Computed values

Task: estimate the CHGNet 0.3.0 (machine-learned potential) result for IrRh3Al12 in No. 44 ([100], [001] shear strain component = +5.4%).
Answer: strain energy 1.006 meV per atom and shear stress τ 0.432 GPa

Q: What does rVV10 give for V2MoTe6 in No. 12 (under uniaxial strain of +1.5% in the [100] direction, other dimensions fixed)?
A: The strain energy is 0.806 meV per atom and the uniaxial stress (tension positive) is 0.644 GPa.

Q: What does MACE-MPA-0 (machine-learned potential) give for Ni3Zn2Sn in No. 164 ([11-20], [0001] shear strain component = +3.6%)?
A: The strain energy is 1.607 meV per atom and the shear stress τ is 1.076 GPa.

Task: estimate the r²SCAN result for ordered Mg0.25Hg0.75S in No. 160 (under uniaxial strain of +2% in the [1-100] direction).
Answer: strain energy 1.428 meV per atom and uniaxial stress (tension positive) 0.937 GPa

Q: What does PET-OMat-S (machine-learned potential) give for LaY2B6 in No. 166 ((0001) biaxial strain, ε = +1%)?
A: The strain energy is 1.104 meV per atom and the mean in-plane stress (negative in compression) is 1.504 GPa.

Task: estimate the PET-OMAD-S (machine-learned potential) result for Ag2GeSSe2 in No. 36 ((001) biaxial strain, ε = -1.2%).
Answer: strain energy 1.746 meV per atom and mean in-plane stress (negative in compression) -1.018 GPa

Task: estimate the SevenNet-l3i5 (machine-learned potential) result for BaTiO3 in Amm2 (+5.4% shear strain between [001] and [010]).
Answer: strain energy 2.016 meV per atom and shear stress τ 0.893 GPa

Q: What does PBEsol give for Mg2Mo4NiRh5 in No. 139 ((001) biaxial strain, ε = -2%) (remark: doubtful)?
A: The strain energy is 14.13 meV per atom.